Computed values

Formula & Case & Method & Remark & Q$_{Bader}$(Al), mean [e] & Q$_{Bader}$(Zr), mean [e] & Q$_{Bader}$(W), mean [e] & Q$_{Bader}$(O), mean [e] \\
\hline
tetragonal (P42/nmc) ZrO$_2$ co-doped with 6.25 at.% Al and 3.12 at.% W (cation basis) & fully relaxed Zr$_{29}$Al$_2$WO$_{64}$ supercell, one special quasi-random structure & r2SCAN+rVV10 & the tetragonal cell is distorted, and is tetragonal only on average & 2.59 & 2.69 & 3.15 & -1.35 \\